We ran hybrid DFT (HSE06) on ordered GaP0.2As0.4Sb0.4 in No. 44 and found that its calculated minimum direct band gap is 0.816 eV.
We ran GW (G0W0@r²SCAN) on CdSr2Se3 in No. 71 and found that its calculated minimum direct band gap is 2.648 eV.
We ran HSE03 on Cu2SnS2Se in Cmc21 and found that its calculated minimum direct band gap is 0.443 eV.
We ran rVV10 on 1T-HfS2 in No. 164 (2 GPa) and found that its calculated minimum direct band gap is 1.688 eV.
When CdBaBO3F in No. 174 is calculated with hybrid DFT (HSE06), the calculated minimum direct band gap is 5.224 eV.
When CdHgZn2S4 in P-42m (+1.8% shear strain between [110] and [001]) is calculated with hybrid DFT (HSE06), the calculated minimum direct band gap is 1.975 eV, the energy difference ΔE with respect to the unstrained lattice is 0.805 meV/atom and the shear stress is 0.630 GPa.
We ran DFT (r2SCAN) on BSi2As in No. 122 (under biaxial strain of +1% in the (100) plane, other dimensions fixed) and found that its calculated minimum direct band gap is 0.276 eV.
We ran hybrid DFT (HSE06) on K3InI4 in I4/mmm (+3% uniaxial strain along [100], other dimensions held) and found that its calculated minimum direct band gap is 2.953 eV.
We ran M06-2X on ordered Ge0.125Si0.875 in No. 25 (+2% uniaxial strain parallel to [001]) and found that its calculated minimum direct band gap is 3.346 eV.
We ran hybrid DFT (HSE06) on Cs2P2SO5 in No. 44 (biaxial ε∥ = -2%, (001) plane) and found that its calculated minimum direct band gap is 5.576 eV.
When ordered Ga0.5Al0.5P0.75As0.25 in No. 156 is calculated with hybrid DFT (HSE06), the calculated minimum direct band gap is 2.036 eV.
We ran sX-LDA on AlIn2PAs2 in No. 156 and found that its calculated minimum direct band gap is 0.870 eV.
When SrMg3SnN4 in Cm (+0.75% biaxial strain in the (001) plane) is calculated with r²SCAN+rVV10, the calculated minimum direct band gap is 1.424 eV.
We ran hybrid DFT (HSE06) on ordered In0.25Ga0.5Al0.25Sb0.5As0.5 in No. 8 (-3% strain along [001], no Poisson relaxation) and found that its calculated minimum direct band gap is 0.948 eV, its energy difference ΔE with respect to the unstrained lattice is 9.035 meV/atom and its tension-positive uniaxial stress is -3.605 GPa.
We ran DD-r²SCANH on Ca4PBiO in I4mm and found that its calculated minimum direct band gap is 2.162 eV.
When CsK2SbO4 in No. 82 is calculated with PBEsol+D3, the calculated minimum direct band gap is 2.837 eV.